DFT results

[r²SCAN] YbZn11 (space group I4_1/amd): single-crystal elastic constant C11 = 166 GPa, single-crystal elastic constant C12 = 49.4 GPa, single-crystal elastic constant C13 = 50.0 GPa, single-crystal elastic constant C33 = 174 GPa, single-crystal elastic constant C44 = 56.5 GPa, single-crystal elastic constant C66 = 41.7 GPa
[r²SCAN] AuSn5 (space group Cmmm): Fermi-level DOS projected onto Au 5d orbitals (per eV per Au atom) = 0.099, Fermi-level DOS projected onto Sn 5s orbitals (per eV per Sn atom) = 0.076, Fermi-level DOS projected onto Sn 5p orbitals (per eV per Sn atom) = 0.42
[r²SCAN] Nb2Cr3B4 (space group P2_1/c): ħω_p = 3.18 eV, r.m.s. Fermi speed = 2.86 ×10⁵ m/s, ρ0λ product = 14.8 ×10⁻¹⁶ Ω m², minimum plasma frequency = 2.97 eV, maximum Drude plasma frequency = 3.43 eV, product of resistivity and electron mean free path along the most favourable axis = 12.9 ×10⁻¹⁶ Ω m²
[r²SCAN] YZr4Zn5 (space group P4/mmm): R at λ = 450 nm = 51 %, R at λ = 550 nm = 56 %, R at λ = 633 nm = 55 %, R at λ = 650 nm = 55 %
[r²SCAN] Zn2In2Bi (space group P4/mbm): In NQCC (absolute value) = 138 MHz, highest In NQR frequency = 22.8 MHz, zz component of the Bi electric-field-gradient tensor in its principal axis system = -20.5 ×10²¹ V/m², quadrupole asymmetry parameter for bismuth = 0.00, Bi NQCC (absolute value) = 210 MHz, highest Bi NQR frequency = 34.9 MHz
[r²SCAN] Ni2Rh5Pt (space group I4/mmm): μ0M = 0.55 T, electron spin polarisation at εF = -34 %
[r²SCAN] MgZr5Ru4 (space group P4/mmm): total magnetic moment per atom = 0.00 Bohr magnetons per atom
[r²SCAN] Rh3PtGa2 (space group P2/m): average volume of rhodium atoms by Bader partitioning = 15.2 Å³, average volume of platinum atoms by Bader partitioning = 16.4 Å³, average volume of gallium atoms by Bader partitioning = 10.8 Å³
[r2SCAN+U+rVV10] Mg2VBr6 (space group P-31m): conduction-band effective mass parallel to the ab plane = 6.6 m_e, me* along c = 4.2 m_e
[r²SCAN] Ag2ZnAlS4 (space group I-4): Fermi-level DOS projected onto Ag 4d orbitals (per eV per Ag atom) = 0.79, Fermi-level DOS projected onto Zn 3d orbitals (per eV per Zn atom) = 0.067, Fermi-level DOS projected onto Al 3p orbitals (per eV per Al atom) = 0.052, Fermi-level DOS projected onto S 3p orbitals (per eV per S atom) = 1.10
[r²SCAN] TaMn3Ni12 (space group P4/mmm): single-crystal elastic constant C11 = 285 GPa, single-crystal elastic constant C12 = 156 GPa, single-crystal elastic constant C13 = 154 GPa, single-crystal elastic constant C33 = 267 GPa, single-crystal elastic constant C44 = 136 GPa, single-crystal elastic constant C66 = 140 GPa
[r2SCAN+rVV10] SrPuH2Cl8 (space group C2/m): H NQCC (absolute value) = 0.115 MHz, highest H NQR frequency = 0.087 MHz